Zr3AlC (zirconium aluminum carbide) in Pm-3m, on the lattice of Ti3AlC / N12 / density of states within about 0.2 eV of the Fermi energy 0.308 states/eV per atom
Ba2RhPd in R3m / r²SCAN+rVV10 / density of states within about 0.2 eV of the Fermi energy 0.558 states/eV per atom / average Fermi velocity 3.011 10⁵ m/s